## CsRb2MnO4 (I-4)
HSE06 results
lowest zone-center optical phonon frequency (negative if imaginary): 11.24 1/cm

## Zr4AgGa (I422)
PBEsol results
lowest zone-center optical phonon frequency (negative if imaginary): 96.42 1/cm

## Zn2GaPN4 (I-4), under biaxial strain of +3% in the (001) plane, other dimensions fixed
M06-SX results
calculated band gap: 3.73 eV

## TiPTe (Immm)
HSE06 results
remark: without LO-TO splitting
top zone-centre optical mode: 349 1/cm

## LiAgZn2 (Fm-3m)
r2SCAN results
atomic volume: 14.7 Å³/atom

## RbScGeBr6 (P312)
r2SCAN results
remark: without LO-TO splitting
top zone-centre optical mode: 252 1/cm

## ScIn2AlN4 (I-4)
PBEsol results
calculated Eg^dir: 1.904 eV

## ReFePd (P3m1)
r²SCAN+SOC results
remark: not the ground state; doubtful
calculated band gap: 0.00 eV

## BaAsO3 (Fm-3m)
SCAN results
remark: doubtful: it includes the strain energy of another functional's geometry
ΔHf: -2.11 eV/atom

## Y3Au2In (P4/mmm)
vdW-DF-cx results
electronic density of states near the Fermi level (within about 0.2 eV): 0.663 states/eV per atom

## RhPtAs (F-43m)
PET-OMat-S (machine-learned potential) results
lowest zone-center optical phonon frequency (negative if imaginary): 153.5 1/cm

## SrHN (Pnma)
r2SCAN results
atomic volume: 13.9 Å³/atom